tetragonal yttrium tantalate [I-4m2, no. 119], +2.4% biaxial strain in the (001) plane, other dimensions held
functional: DFT (r2SCAN)
remark: doubtful
energy relative to the unstrained cell: 21.30 meV/atom

rhombohedral hafnium silicate [R-3m, no. 166], +1.5% biaxial strain in the (0001) plane
functional: DFT (PBE)
energy relative to the unstrained cell: 4.448 meV/atom
mean in-plane stress, positive in tension: 2.158 GPa

Mo3WS5Se3 [P3m1], -0.8% biaxial strain in the (0001) plane
functional: GFN1-xTB (tight binding)
remark: doubtful: it relaxed to a cell whose proportions differ from the given one's by over 8%
energy relative to the unstrained cell: 1.415 meV/atom
mean in-plane stress, positive in tension: -1.549 GPa

In5GaPAs5 [P3m1], +0.75% biaxial strain in the (0001) plane
functional: PET-OMat-S+D3(BJ) (machine-learned potential)
energy relative to the unstrained cell: 1.116 meV/atom
mean in-plane stress, positive in tension: 0.864 GPa

monoclinic W4Se7Te [Cm, no. 8], +2.4% biaxial strain in the (100) plane
functional: PET-OMat-S+D3(BJ) (machine-learned potential)
energy relative to the unstrained cell: 14.91 meV/atom
mean in-plane stress, positive in tension: 4.678 GPa

trigonal Zn2SSe [P3m1, no. 156], -2.4% biaxial strain in the (0001) plane
functional: Stillinger-Weber (force field)
energy relative to the unstrained cell: 11.25 meV/atom
mean in-plane stress, positive in tension: -3.790 GPa

LaY [P-6m2], +2.4% biaxial strain in the (0001) plane
functional: DFT (PBEsol)
remark: doubtful
energy relative to the unstrained cell: 7.461 meV/atom

tetragonal Sr2TiNbO6 [P4/mmm, no. 123], +0.8% uniaxial strain along [110]
functional: PET-MAD-S 1.6 (machine-learned potential)
energy relative to the unstrained cell: 0.610 meV/atom
uniaxial stress, positive in tension: 1.928 GPa

trigonal InGaAl2N4 [P3m1, no. 156], +2% biaxial strain in the (11-20) plane, other dimensions held
functional: SevenNet-0 (machine-learned potential)
energy relative to the unstrained cell: 12.21 meV/atom
mean in-plane stress, positive in tension: 7.696 GPa

ZnCdSeTe [P3m1], +2% biaxial strain in the (11-20) plane
functional: DFT (PBEsol)
energy relative to the unstrained cell: 5.361 meV/atom
mean in-plane stress, positive in tension: 1.598 GPa

tetragonal Ba4PbSn5O15 [P4/mmm, no. 123], +2% biaxial strain in the (001) plane
functional: PET-OMAD-S (machine-learned potential)
energy relative to the unstrained cell: 10.06 meV/atom
mean in-plane stress, positive in tension: 5.557 GPa

orthorhombic Mo2S3Te [Imm2, no. 44], -1.6% uniaxial strain along [100]
functional: PET-MAD-S 1.6+D3(BJ) (machine-learned potential)
energy relative to the unstrained cell: 2.756 meV/atom
uniaxial stress, positive in tension: -2.815 GPa